Crystal & Symmetry & System & Theory & Remark & Result \\
\hline
ZrGeO4 & I-4m2 & (100) surface, 3.8 Å film & PBEsol & - & calculated smallest direct gap 3.362 eV \\
TiMg$_{2}$GeO$_{6}$ & R3 & N$_{O}$ (site 2 of 2), 1/24 substitution & SevenNet-0 (machine-learned potential) & - & substitution energy 4.8 eV \\
orthorhombic Co$_{2}$P(001) surface & - & 9.8 Å thick & PBE & - & density of states within about 0.2 eV of the Fermi level 1.256 states/eV per atom \\
Hg$_{2}$SeTe & P3m1 & - & PET-OMat-S (machine-learned potential) & - & volume 34 Å³ per atom \\
GeSi$_{2}$C$_{2}$Sn(11$\bar{2}$0) surface & P3m1 & 5.3 Å thick & r2SCAN+D3(BJ)-ATM & - & electron affinity 4.5 eV \\
Ni$_{2}$Pd$_{3}$Co & C2/m & - & EAM (force field) & - & lowest optical phonon at the zone centre (negative if imaginary) 73.87 cm⁻¹ \\
InAlSc$_{2}$N$_{4}$ & Cmmm & - & optB88-vdW & - & calculated band gap 0.9 eV \\
AlGa$_{2}$P$_{2}$As(11$\bar{2}$0) surface & P3m1 & 5.9 Å thick & PBEsol & - & ionization potential 5.4 eV \\
BiSbBr$_{6}$ & C2 & - & LDA & doubtful: it includes the strain energy of another functional's geometry & formation energy -0.9 eV per atom \\
InTe & P$\bar{6}$m2 & atomically thin sheet, 1-layer-thick film & SCAN & - & hole mass (harmonic mean over directions) 3.328 m_e \\
ZnMg$_{3}$O$_{4}$ & R$\bar{3}$m & - & PBEsol & - & formation energy -2.4 eV per atom \\
NbTiS$_{4}$ & Cmmm & P$_{S}$ (next to 2 Nb and 1 Ti), 1/16 substitution & r2SCAN & - & substitution energy 1.4 eV \\
MoW(100) surface & Cmmm & 7.8 Å thick & PBEsol & - & work function 4.2 eV \\
Au$_{3}$Pd(100) surface & I4/mmm & 6.1 Å thick & r2SCAN & doubtful: it includes the strain energy of another functional's geometry & surface energy 1.2 J/m² \\
SnPtSe4 & P2/m & - & PET-OMat-S (machine-learned potential) & doubtful: it includes the strain energy of another functional's geometry & formation energy -0.4 eV per atom \\
MgZn2O3 & P3m1 & - & r2SCAN & - & static dielectric constant 8 \\